Cs3Cl2I (space group #164) was studied in HSEsol, where its calculated band gap equals 4.77 eV.